Compound, Space group, Method, Result
BaPt5Ga3, Cmcm, r2SCAN, Ba 5d contribution to N(E_F) in states per eV per Ba atom 0.30; Pt 5d contribution to N(E_F) in states per eV per Pt atom 0.25; Ga 4s contribution to N(E_F) in states per eV per Ga atom 0.057; Ga 4p contribution to N(E_F) in states per eV per Ga atom 0.32
Ag8Zn2Al, C2/m, r2SCAN, Ag 4d contribution to N(E_F) in states per eV per Ag atom 0.040; Zn 3d contribution to N(E_F) in states per eV per Zn atom 0.004; Al 3p contribution to N(E_F) in states per eV per Al atom 0.52